[MACE-MPA-0 (machine-learned potential)] Pb4SSeTe2 (No. 12): shear modulus (Hill average) = 21.50 GPa, Young's modulus (Hill average) = 55.01 GPa
[GGA-PBE] ordered Al0.25Ga0.75P (No. 215), (001) in-plane biaxial strain of -2.4%: calculated band gap = 1.46 eV
[HSE06] TiO2 (P3221): calculated band gap = 5.06 eV; vs experiment: TiO2 (phase not stated): band gap 3.03 eV (0 K)
[GGA-PBE] Al3AsP2 (No. 31): volume = 21.7 Å³/atom